First-principles data

Calculations on iron diffusion by exchange with a vacancy in Ta<sub>2</sub>AlC in P6<sub>3</sub>/mmc (substitutional on the Al site, paired with V_Al) with r2SCAN yield a magnetic moment of Fe in the lowest-energy state of 2.92 Bohr magnetons, a ΔV<sub>rel</sub> (ground state) of -1.0 Å^3, a shortest Fe-Ta distance in the lowest-energy state of 2.82 Å and a shortest Fe-Al distance in the lowest-energy state of 3.00 Å. Calculations on Fe migration by the vacancy mechanism in Hf in P63/mmc (on Hf's site, paired with a vacancy of Hf) with r2SCAN yield a magnetic moment of Fe in the lowest-energy state of 3.09 Bohr magnetons, a ΔV<sub>rel</sub> (ground state) of -17.3 Å^3 and a shortest Fe-Hf distance in the lowest-energy state of 3.02 Å.